At the HSE06 level, GaHg2CuTeS3 (No. 8) shows a formation energy of -0.4 eV per atom.

According to PET-OMat-S+D3(BJ) (machine-learned potential), Bi4S4I3Cl (No. 156) has a formation energy of -0.7 eV per atom.

According to optB88-vdW, half-Heusler IrNbGe has a formation energy of -0.5 eV per atom.

At the r2SCAN+SOC level, Sr6SeSTe4 (C2/m) shows a formation energy of -2.1 eV per atom.

According to TM, YCr2SiP (I4mm) (remark: not the ground state) has a formation energy of -0.7 eV per atom.

According to LDA, Pt4FeMnTi2 (No. 65) (remark: doubtful: it includes the strain energy of another functional's geometry) has a formation energy of -0.6 eV per atom.

According to vdW-DF2, Zn3Ir3Mg2 (No. 38) (remark: doubtful: this method may have relaxed the cell to another structure than the given one) has a formation energy of -0.4 eV per atom.

At the BEEF-vdW level, GaAl3N3As (P3m1) shows a formation energy of -0.9 eV per atom.

According to revTPSS, Mg4AgRb3Sb4 (No. 107) (remark: doubtful: it includes the strain energy of another functional's geometry) has a formation energy of -0.4 eV per atom.

According to r2SCAN, NiGeF6 (R-3) has a formation energy of -2.5 eV per atom.

According to mBEEF, ordered Ga0.75Al0.25Sb (No. 38) has a formation energy of -0.2 eV per atom.

According to r2SCAN+D3(BJ)-ATM, MgInAlSe4 (I-4) (remark: doubtful: it includes the strain energy of another functional's geometry) has a formation energy of -1.0 eV per atom.

According to MS2, Na2InSbBr6 (R3) (remark: doubtful: it includes the strain energy of another functional's geometry) has a formation energy of -1.1 eV per atom.

At the HSE06 level, Ti2NbTa3N6 (R3) (remark: doubtful: it includes the strain energy of another functional's geometry) shows a formation energy of -1.2 eV per atom.

According to r2SCAN, CaFeOS (Cmc21) has a formation energy of -1.9 eV per atom.

At the LDA level, CuCdScS3 (Cm) (remark: doubtful: it includes the strain energy of another functional's geometry) shows a formation energy of -1.0 eV per atom.